Simulation summary

With DFT-PBE, we obtain for a neutral vacancy on the potassium sublattice in KPb2 [Fd-3m, no. 227] (24-atom cell) a density of states within about 0.4 eV of the Fermi level of 0.458 states/eV per atom.
With optB88-vdW, we obtain for a tungsten-for-niobium substitution in NbMoS4 [P-6m2, no. 187] (under +3% of biaxial strain in the (0001) plane, 1 in 4) a density of states within about 0.4 eV of the Fermi level of 0.312 states/eV per atom.
With DFT-PBE, we obtain for PdNiGe [P4/nmm, no. 129] a density of states within about 0.4 eV of the Fermi level of 0.226 states/eV per atom.
With optB88-vdW, we obtain for a neutral Nb interstitial in Nb5Se4 [I4/m] (27-atom cell) a density of states within about 0.4 eV of the Fermi level of 0.571 states/eV per atom.
With DFT-PBE, we obtain for C14 Be2Mo [P63/mmc, no. 194] a density of states within about 0.4 eV of the Fermi level of 0.296 states/eV per atom.
With DFT-PBE, we obtain for GaAl5PAs5 [P3m1] a density of states within about 0.4 eV of the Fermi level of 0.304 states/eV per atom.
Calculations on a scandium-for-zirconium substitution in ZrTa2C3 [C2/m, no. 12] (25% Sc) with WC yield a density of states within about 0.4 eV of the Fermi level of 0.269 states/eV per atom.
With DFT-PBEsol, we obtain for a zirconium-for-titanium substitution in TiPt3 [Cmmm, no. 65] (under -0.5% of biaxial strain in the (110) plane, 12.5% Zr) a density of states within about 0.4 eV of the Fermi level of 0.515 states/eV per atom.